compound  symmetry  case  functional  remark  result
beta-Ga2O3  -  N–Cl complex (NO–ClO), charge +1, spin 1/2, on the O site with 3 Ga at a mean 1.91 Å and the O site with 3 Ga at a mean 1.87 Å, about C1 symmetry, nucleus: Ga with 3 O at 1.83 to 1.86 Å and 1 N at 1.90 Å, 1.9 Å from the atom with the most spin  r²SCAN on HSE06 geometries  the isotropic part lacks core polarization; in a test radical the isotropic part was over 25% off the all-electron value  isotropic hf interaction constant a of ⁶⁹Ga -126 MHz; ⁶⁹Ga anisotropic hyperfine parameter b (A∥ = a + 2b) 2.94 MHz
α-quartz SiO2  -  N–Hf complex (NO–HfSi), in its lowest form at each charge  HSE06  the supercell may bias an open shell's anisotropy; not checked against measurements  variation in defect formation energy with Fermi level at the top of the valence band, charge state +1, isotropic volume change of -1.5% 36 meV; variation in defect formation energy with Fermi level at the top of the valence band, charge state +1, isotropic volume change of +1.5% -23 meV; formation energy at -2% (001) biaxial strain relative to the unstrained crystal, charge state +1, Fermi level at the valence band maximum 101 meV; formation energy at +2% (001) biaxial strain relative to the unstrained crystal, charge state +1, Fermi level at the valence band maximum -34 meV; change in defect formation energy at -1% strain under uniaxial stress along [100] for charge state +1, most favorable orientation, Fermi level at the VBM -72 meV; change in defect formation energy at +1% strain under uniaxial stress along [100] for charge state +1, most favorable orientation, Fermi level at the VBM -89 meV
alpha-Al2O3  -  substitutional Cr impurity at the Al site (CrAl), charge +1, spin 1, about C1 symmetry, nucleus: O with 1 Cr at 1.87 Å and 3 Al at 1.88 to 2.01 Å, 1.87 Å from the atom with the most spin  r²SCAN on HSE06 geometries  in a test radical the isotropic part was over 25% off the all-electron value  ¹⁷O isotropic hyperfine coupling constant 0.33 MHz; ¹⁷O anisotropic hfi parameter (A∥ − a)/2 1.88 MHz
rutile (TiO2)  -  substitutional Au impurity at the Ti site (AuTi), net spin 1 μB at charge -2 and 0 μB at charge -3, in a metastable form at charge -2  DD-r²SCAN  depends on the cell's size; a lower state was found; such barriers missed their lab check, and real ones can be far lower  ΔEb for electron capture, q = -2 (classical, from potential energy curves along the configuration coordinate) 0.04 eV; activation barrier for capture of an electron at charge -2, Marcus model 0.02 eV
bare Co(0001) surface  -  surface Co atom (bonded to 9 Co, and to Co of the adsorbate; level with the adsorbate-free surface's top heavy atom; one of 3 alike) beside the adsorbed product of the step Co(C5H5)(CO)* → Co(C5H5)* + CO* (earlier: CoCp(CO)2 dissociates at its bond to CO), coverage 1.19 per nm²  PBEsol ΔSCF on r²SCAN+rVV10 geometries  its lab check passed, but had no case like this; the product may have lower forms; about the mean of a spin-split line  Co 2p3/2 binding energy shift relative to the substrate peak -0.01 eV
4H-SiC  P63mc  As on Si's site next to Be on Si's site, in its lowest form at each charge  r2SCAN  not checked against measurements  relaxation volume of the defect with charge -1, electron chemical potential at the VBM 1.0 Å^3; ΔV_rel (q = -1, EF = EC) 0.6 Å^3; dE_f/dε_∥ ((001) biaxial strain, tension positive, charge state -1, EF = E_VBM) 7 meV/%; rate of change of formation energy with axial tensile strain, stress applied along [100] only, charge -1, electron chemical potential at the valence band maximum 3 meV/%
ordered In0.75Al0.25As  P-43m  substitutional Pd impurity at the Al site (PdAl), an ordered alloy  DD-RSH-CAM  -  ZPL energy for hole capture by the -1 charge state 0.60 eV
P-substituted 2H-MoTe2 (P63/mmc, 1% of Te replaced, N_P = 2.6×10²⁰ cm⁻³)  -  bulk layered crystal, periodic array of neutral dopants, at the undoped r2SCAN+rVV10 lattice, no spin-orbit coupling  LAK on r²SCAN+rVV10 geometries  not checked against measurements  magnetic moment per impurity atom 0.99 μ_B; site-projected magnetic moment of P 0.16 μ_B; moment carried by the atoms neighbouring phosphorus 0.24 μ_B